Simulation summary

| compound | theory | remark | Si-Cl bond length in the transition state (breaking bond) [Å] | abs(ν_imag) at the TS, rigid slab [1/cm] | Bader charge on the adsorbate in the transition state (net) [e] | ΔZPE‡ (forward) [eV] |
|---|---|---|---|---|---|---|
| SiH3Cl* → SiH3* + Cl* on Ni/Si-terminated NiSi(111) | rev-vdW-DF2 | a lower path, on which other bonds change too, may exist | 2.31 | 268 | -0.18 | -0.02 |
| SiHCl2* → SiHCl* + Cl* on Co/Si-terminated CoSi(100) | rev-vdW-DF2 | - | 2.82 | 51 | -0.34 | -0.02 |